Calculated properties

When Ti₂W₃CN₄ (space group P3m1) is calculated with PET-MAD-S 1.6 (machine-learned potential), the elastic constant C44 is 166.7 GPa, the Poisson's ratio (Hill average) is 0.229, the longitudinal speed of sound in a polycrystal is 6.605 km/s, the transverse speed of sound in a polycrystal is 3.918 km/s and the elastic Debye temperature is 598.9 K.